| crystal | space group | case | functional | result |
|---|---|---|---|---|
| CoCuAl | P3m1 | (11-20) surface, 6.7 Å film | GGA-PBE | magnetic moment per atom 0.5 Bohr magnetons per atom |
| LiZnP | - | (110) film, about 8 Å thick | PBEsol+D3(BJ) | calculated energy band gap 1.3 eV |